First-principles data

formula & system & method & remark & shortest pseudocubic lattice parameter [Å] & length of the middle pseudocubic axis [Å] & longest edge of the pseudocubic cell [Å] \\
\hline
tetragonal (P42/nmc) HfO2 with Mg on 6.25% of the cation sites and Ta on 12.5% of the cation sites & stress-free, one quasi-random Hf26Ta4Mg2O64 cell & PBEsol & not checked against measurements; the tetragonal cell is distorted, and is tetragonal only on average & 5.027 & 5.045 & 5.163 \\
antipolar orthorhombic (Pbca) ZrO2 with N on 3.12% of the anion sites and compensating vacancies on 1.56% of the O sites & stress-free, Zr32O61N2 cell & LDA & not checked against measurements & 4.994 & 5.052 & 5.206 \\
antipolar orthorhombic (Pbca) Hf0.5Zr0.5O2 co-doped with 3.12 cat.% Ga and 3.12 cat.% Ta & zero pressure, one Hf15Zr15GaTaO64 SQS & r2SCAN+rVV10 & not checked against measurements & 5.002 & 5.056 & 5.224 \\
monoclinic P21/c Hf0.5Zr0.5O2 with 3.12% cation-site Ba doping and 1.56% of O sites vacant for charge compensation & zero pressure, one Zr16Hf15BaO63 SQS & PBEsol & not checked against measurements & 5.114 & 5.221 & 5.290 \\
strontium-doped tetragonal ZrO2 (space group P42/nmc) with Sr on 9.38% of its cation sites and compensating vacancies on 4.69% of its O sites & zero pressure, one Zr29Sr3O61 SQS & LDA & not checked against measurements; the tetragonal cell is distorted, and is tetragonal only on average; nearer to cubic than to tetragonal & 5.087 & 5.102 & 5.110 \\
monoclinic P21/c ZrO2 & film constrained in plane to the (001) net of the polar phase, biaxially strained by -3%, in its own energetically favored orientation & PBEsol & not checked against measurements & 4.899 & 5.099 & 5.416 \\
monoclinic P21/c HfO2 with 6.25% cation-site Gd doping and 1.56% of O sites vacant for charge compensation & coherent with the (001) plane of the polar phase at 0% biaxial strain, in its own most stable orientation, one SQS supercell (Hf30Gd2O63) & PBEsol & not checked against measurements & 5.036 & 5.247 & 5.294 \\
monoclinic ZrO2 (P21/c) alloyed with Si at 6.25% of the metal sites & coherent with the (111) plane of the polar phase at +3% biaxial strain, in its own most stable orientation, one SQS supercell (Zr30Si2O64) & LDA & not checked against measurements & 4.947 & 5.131 & 5.261 \\
tetragonal (P42/nmc) ZrO2 with Ti on 3.12% of the cation sites & stress-free, one quasi-random Zr31TiO64 cell & PBEsol & not checked against measurements & 5.064 & 5.064 & 5.176 \\
strontium-doped tetragonal ZrO2 (space group P42/nmc) with Sr on 3.12% of its cation sites and compensating vacancies on 1.56% of its O sites & coherent with the (111) plane of the polar phase at -2% biaxial strain, in its own most stable orientation, one SQS supercell (Zr31SrO63) & r2SCAN+rVV10 & not checked against measurements & 5.093 & 5.096 & 5.209 \\
lead-doped tetragonal Hf0.5Zr0.5O2 (space group P42/nmc) with Pb on 3.12% of its cation sites and compensating vacancies on 1.56% of its O sites & zero pressure, one Zr16Hf15PbO63 SQS & HSE06 & not checked against measurements; the tetragonal cell is distorted, and is tetragonal only on average & 5.095 & 5.096 & 5.229 \\
dual cation-doped m-HfO2 (P21/c) with Y on 12.5% and Ge on 6.25% of cation sites and charge-compensating vacancies on 3.12% of O sites & zero pressure, one Hf26Y4Ge2O62 SQS & r2SCAN+rVV10 & not checked against measurements & 5.144 & 5.180 & 5.267 \\
antipolar Pbca Hf0.5Zr0.5O2 co-doped with 3.12% Gd and 3.12% Sc on the cation sublattice and charge-compensated by 1.56% vacancies on the O sublattice & zero pressure, one Hf15Zr15GdScO63 SQS & r²SCAN & not checked against measurements & 5.033 & 5.101 & 5.255 \\
polar orthorhombic (Pca21) HfO2 with Ba on 3.12% of the cation sites and compensating vacancies on 1.56% of the O sites & clamped to the polar phase's (111) plane at -1% biaxial strain, in its own lowest orientation, one quasi-random Hf31BaO63 cell & r2SCAN+rVV10 & not checked against measurements & 5.000 & 5.049 & 5.230 \\
Si-substituted Pbca HfO2 (antipolar orthorhombic), Si/(all cations) = 6.25% & coherent with the (111) plane of the polar phase at -2% biaxial strain, in its own most stable orientation, one SQS supercell (Hf30Si2O64) & PBEsol & not checked against measurements & 4.950 & 4.999 & 5.161 \\
tetragonal HfO2:Ti (P42/nmc, Ti at 12.5% of cations) & coherent with the (001) plane of the polar phase at +2% biaxial strain, in its own most stable orientation, one SQS supercell (Hf28Ti4O64) & r²SCAN & not checked against measurements; the tetragonal cell is distorted, and is tetragonal only on average & 5.018 & 5.090 & 5.343 \\
tetragonal (P42/nmc) Hf0.5Zr0.5O2 with Y on 6.25% of the cation sites, compensating vacancies on 1.56% of the O sites and uncompensated vacancies on 1.56% of the O sites & stress-free, one quasi-random Hf15Zr15Y2O62 cell & PBEsol & not checked against measurements & 5.072 & 5.077 & 5.147 \\
monoclinic P21/c Hf0.5Zr0.5O2 with 18.8% cation-site Sc doping and 4.69% of O sites vacant for charge compensation & zero pressure, one Hf13Zr13Sc6O61 SQS & r²SCAN & not checked against measurements & 5.148 & 5.158 & 5.300 \\
monoclinic P21/c ZrO2 with 18.8% cation-site La doping and 4.69% of O sites vacant for charge compensation & zero pressure, one Zr26La6O61 SQS & PBEsol & not checked against measurements & 5.236 & 5.285 & 5.361 \\
tetragonal (P42/nmc) Hf0.5Zr0.5O2 with Ti on 12.5% of the cation sites & clamped to the polar phase's (001) plane at +2% biaxial strain, in its own lowest orientation, one quasi-random Hf14Zr14Ti4O64 cell & r²SCAN & not checked against measurements; the tetragonal cell is distorted, and is tetragonal only on average & 5.024 & 5.109 & 5.371 \\
vacancy-compensated Ca-doped Hf0.5Zr0.5O2 in the antipolar Pbca structure, 3.12% Ca on cation sites, 1.56% V_O on O sites & coherent with the (111) plane of the polar phase at -3% biaxial strain, in its own most stable orientation, one SQS supercell (Zr16Hf15CaO63) & PBEsol & not checked against measurements & 4.966 & 5.035 & 5.181 \\
strontium-doped tetragonal Hf0.5Zr0.5O2 (space group P42/nmc) with Sr on 3.12% of its cation sites and compensating vacancies on 1.56% of its O sites & coherent with the (111) plane of the polar phase at +1% biaxial strain, in its own most stable orientation, one SQS supercell (Zr16Hf15SrO63) & r2SCAN+rVV10 & not checked against measurements; the tetragonal cell is distorted, and is tetragonal only on average & 5.092 & 5.093 & 5.205 \\
tetragonal (P42/nmc) Hf0.5Zr0.5O2 with Zn on 3.12% of the cation sites and compensating vacancies on 1.56% of the O sites & clamped to the polar phase's (001) plane at -2% biaxial strain, in its own lowest orientation, one quasi-random Zr16Hf15ZnO63 cell & r2SCAN+rVV10 & not checked against measurements & 4.937 & 5.138 & 5.204 \\
antipolar orthorhombic (Pbca) ZrO2 with Ce on 12.5% of the cation sites, with the dopants clustered on neighbouring sites & Zr28Ce4O64 periodic cell, no epitaxial constraint, relaxed lattice & r2SCAN+rVV10 & - & 5.089 & 5.136 & 5.293 \\
monoclinic (P21/c) HfO2 with Al on 6.25% of the cation sites, Sc on 6.25% of the cation sites and compensating vacancies on 3.12% of the O sites & stress-free, one quasi-random Hf28Al2Sc2O62 cell & r²SCAN & not checked against measurements & 5.121 & 5.142 & 5.268 \\
dual cation-doped m-ZrO2 (P21/c) with Al on 12.5% and Si on 6.25% of cation sites and charge-compensating vacancies on 3.12% of O sites & zero pressure, one Zr26Al4Si2O62 SQS & LDA & not checked against measurements & 5.045 & 5.072 & 5.221 \\
antipolar orthorhombic (Pbca) Hf0.5Zr0.5O2 co-doped with 12.5 cat.% Ga and 12.5 cat.% Ta & zero pressure, one Hf12Zr12Ga4Ta4O64 SQS & LDA & not checked against measurements & 4.918 & 4.977 & 5.144 \\
antipolar ZrO2 (orthorhombic, Pbca, No. 61) with site occupancies of 6.25% Sc (cation) and 3.12% F (anion) & zero pressure, one Zr30Sc2O62F2 SQS & r²SCAN & not checked against measurements & 5.043 & 5.102 & 5.265 \\
Pca2₁ HfO2 & film constrained in plane to the (001) net of the polar phase, biaxially strained by +2%, in its own energetically favored orientation & PBEsol & not checked against measurements & 4.957 & 5.118 & 5.333 \\
samarium-doped tetragonal ZrO2 (space group P42/nmc) with Sm on 12.5% of its cation sites and compensating vacancies on 3.12% of its O sites & zero pressure, one Zr28Sm4O62 SQS & r2SCAN+rVV10 & not checked against measurements & 5.148 & 5.149 & 5.177 \\
monoclinic P21/c Hf0.5Zr0.5O2 with 3.12% cation-site Mg doping and 1.56% of O sites vacant for charge compensation & coherent with the (001) plane of the polar phase at +2% biaxial strain, in its own most stable orientation, one SQS supercell (Zr16Hf15MgO63) & LDA & not checked against measurements & 5.092 & 5.096 & 5.292 \\
tetragonal (P42/nmc) HfO2 with La on 6.25% of the cation sites, compensating vacancies on 1.56% of the O sites and uncompensated vacancies on 3.12% of the O sites & stress-free, one quasi-random Hf30La2O61 cell & r2SCAN+rVV10 & not checked against measurements; the tetragonal cell is distorted, and is tetragonal only on average & 5.105 & 5.107 & 5.143 \\